| crystal | space group | functional | result |
|---|---|---|---|
| mercury thallium antimonide Hg2Tl6Sb | P-62m | r²SCAN | electric field gradient Vzz at Sb -5.05 ×10²¹ V/m²; antimony electric field gradient (EFG) asymmetry parameter 0.00; absolute value of eQV_zz/h at the antimony nucleus 66.3 MHz; highest NQR transition frequency for Sb 19.9 MHz |
| Tl2LiPSe4 | I-4 | r²SCAN+rVV10 | ΔEf -0.53 eV/atom |
| RbBaSiO4H | P2_1 | r²SCAN shifted to the HSE06 gap | static refractive index n(0) 1.64; ε_inf 2.68; refractive index at 589 nm 1.65; birefringence Δn at long wavelengths 0.010; Δn at 589 nm 0.010; Vd 60 |
| intermetallic Mg13Al16 | I-43m | r²SCAN | mean atomic volume 19.2 Å3/atom |
| CuAg4Ga7 | P-3m1 | r²SCAN | bare conduction-electron plasma energy Ep 7.47 eV; lowest bare plasma energy over all polarisations 5.86 eV; lowest plasmon excitation energy 12.15 eV; plasmonic figure of merit −ε′/ε″ at 633 nm 1.2; solar absorptivity of the opaque material 17 %; VLT (10 nm film) 15 % |
| silver scandium tungsten oxide AgScW2O8 | P1 | r²SCAN | average Ag Bader charge 0.78 e; average Sc Bader charge 2.18 e; average W Bader charge 3.06 e; average O Bader charge -1.13 e |
| orthorhombic SnSrO3 | Pnma | r²SCAN | Bader volume averaged over Sr sites 16.0 Å³; Bader volume averaged over Sn sites 9.6 Å³; Bader volume averaged over O sites 13.6 Å³ |
| Rb2InSb2 | C2/m | r²SCAN+rVV10 | electronic DOS at the Fermi energy 0.28 per eV per atom |
| intermetallic Pd4Au5Bi | C2/m | r²SCAN | Pd–Bi nearest-neighbor distance 2.71 Å; Pd–Au nearest-neighbor distance 2.73 Å; nearest-neighbour Au–Au distance 2.77 Å |
| Rb2K2HgSb2 | R-3m | r²SCAN+rVV10 shifted to the HSE06 gap | calculated onset energy in excess of the band gap Eg 0.54 eV; absorption threshold for vertical transitions at α = 10 μm⁻¹ 2.34 eV; direct-transition absorption coefficient α(589 nm) 2.0 per μm; photovoltaic efficiency limit of a 0.5 μm film from direct optical transitions 17.5 % |
| KLi3FeC6O12 | C2/c | HSE06 | largest absolute integrated magnetization in any Fe atomic sphere 3.51 μB |
| Tl2RhBr6 | Fm-3m | r²SCAN+rVV10 | interband contribution to ε2 at 0.5 eV 4.0; interband contribution to ε2 at 0.75 eV 2.4; interband contribution to ε2 at 1 eV 0.90; interband contribution to ε2 at 1.25 eV 0.23; interband contribution to ε2 at 1.5 eV 0.12; interband contribution to ε2 at 2 eV 0.83 |
| Y6GaSe5 | C2/m | r²SCAN | mean atomic volume 24.4 Å3/atom |
| yttrium manganese ruthenium carbide YMnRuC2 | I-4m2 | r²SCAN | perceptual lightness L* 76; CIELAB a* -1; CIELAB b* 3; chroma C* 4 |
| rubidium neptunium chloride Rb2NpCl6 | Fm-3m | r²SCAN+rVV10 | K0 17 GPa |
| Sr2YFeO5 | Cmc21 | r²SCAN+U | electric field gradient Vzz at Y -8.80 ×10²¹ V/m²; yttrium electric field gradient (EFG) asymmetry parameter 0.57; electric field gradient Vzz at Fe 3.23 ×10²¹ V/m²; iron electric field gradient (EFG) asymmetry parameter 0.00 |
| TiNiP | P21/m | r²SCAN | spectral reflectance R(λ) at 450 nm 49 %; spectral reflectance R(λ) at 550 nm 51 %; spectral reflectance R(λ) at 633 nm 52 %; spectral reflectance R(λ) at 650 nm 51 % |
| intermetallic W2FePt | I4/mmm | r²SCAN | ratio of absorption cross-section to particle volume for a small sphere suspended in water at wavelengths of 400 to 700 nm 11 μm²/μm³; ratio of absorption cross-section to particle volume for a small sphere suspended in water at wavelengths of 700 to 1350 nm 3.1 μm²/μm³ |
| C24H22Cl2N4O6 | P-1 | r²SCAN+rVV10 | energy above hull (E_hull) 276 meV atom⁻¹; E_coh per atom 4.98 eV/atom; ρ_calc 1.62 g/cm³ |
| hafnium molybdenum boride Hf9Mo4B | P6_3/mmc | r²SCAN | Hf 5d PDOS at EF (states/eV/Hf atom) 0.51; Mo 4d PDOS at EF (states/eV/Mo atom) 0.52; B 2p PDOS at EF (states/eV/B atom) 0.30 |
| intermetallic Rh2Pd2Pt | Cmcm | r²SCAN | calculated band-gap energy 0.00 eV |
| intermetallic Y2FeRhAl4 | Amm2 | r²SCAN | Al 3p electron count per atom (filled states) 2.3; band center ε_3p − EF of occupied Al states -2.76 eV |
| bismuth chromium fluoride BiCrF6 | R-3 | r²SCAN+U | B/G 1.00; longitudinal sound velocity vL 2.95 km s⁻¹; shear sound velocity 1.93 km s⁻¹; average elastic wave velocity vm 2.11 km s⁻¹; Debye temperature 257 K; lower limit of lattice thermal conductivity 0.63 W/mK |
| NH4Gd(C2O4)2·H2O | P2/c | r²SCAN+rVV10 | N 2p electron count per atom (filled states) 4.2; barycentre of the filled part of the N 2p band referenced to the valence band edge Ev -7.25 eV; H 1s electron count per atom (filled states) 0.4; barycentre of the filled part of the H 1s band referenced to the valence band edge Ev -7.33 eV; Gd 5d electron count per atom (filled states) 1.2; barycentre of the filled part of the Gd 5d band referenced to the valence band edge Ev -3.95 eV |